DFT results

We ran DFT-PBEsol on the Σ9 (114)[1-10] symmetric tilt grain boundary in bcc W (remark: not checked against measurements) and found that its work of separation of the interface is 5.66 J m⁻².
We ran DFT (r2SCAN) on the Σ3 (331)/(5 5 11)[1-10] asymmetric tilt grain boundary in fcc Rh (remark: not checked against measurements) and found that its work of separation of the interface is 4.56 J m⁻².
We ran DFT (r2SCAN) on the (32-51) twin interface in MoP (WC type) (remark: not checked against measurements) and found that its work of separation of the interface is 3.18 J m⁻².
We ran DFT-PBEsol on the (40-45) twin interface in TaN (WC type) (remark: not checked against measurements; a lower structure may exist; the cut leaves faces that lie above the crystal's plain ones) and found that its work of separation of the interface is 4.76 J m⁻².
We ran RPBE on the Σ57 STGB with boundary plane (558) and tilt axis [1-10] in bcc tantalum (remark: not checked against measurements; may depend on the cell's size) and found that its work of separation of the interface is 4.16 J m⁻².
When the hcp Ru(0001) / 3.5 O atoms per nm² / fcc Rh(111) junction (lowest layer listed first, strain within 0.3%, close-packed rows parallel) is calculated with DFT (r2SCAN) (remark: this method missed its lab check; an idealized interface; the parted faces rebuild; it has moments that may be an artifact; a lower structure may exist), the work of separation along the weakest cleavage plane is 3.31 J m⁻².
We ran DFT-PBEsol on Sigma-5 (210)[001] symmetric tilt grain boundary in face-centred cubic Ir (remark: not checked against measurements) and found that its work of separation of the interface is 5.34 J m⁻².
When the (501) boundary between β-Sn grains tilted symmetrically about [010] is calculated with RPBE (remark: not checked against measurements; a lower structure may exist; may depend on the cell's size), the work of separation of the interface is 0.46 J m⁻².
When the (310) TB in monoclinic HfO2 is calculated with DFT-PBEsol (remark: not checked against measurements; a lower structure may exist), the work of separation of the interface is 2.57 J m⁻².
When the C54 TiSi2(001) / 7.7 C atoms per nm² / bcc Mo(110) junction (stack given bottom-up, 4 surface cells matched to 11, strains of up to 2%, close-packed rows twisted 13° from one crystal to the next, shortest axis a, longest axis c) is calculated with DFT (r2SCAN) (remark: this method missed its lab check; an idealized interface; the parted faces rebuild; a lower structure may exist), the work of separation along the weakest cleavage plane is 2.97 J m⁻².
We ran RPBE on the (40-43) twin interface in WC with the WC-type structure (remark: not checked against measurements) and found that its work of separation of the interface is 3.70 J m⁻².
We ran RPBE on the Σ3 (112)[1-10] symmetric tilt grain boundary in fluorite NiSi2 (remark: not checked against measurements) and found that its work of separation of the interface is 1.70 J m⁻².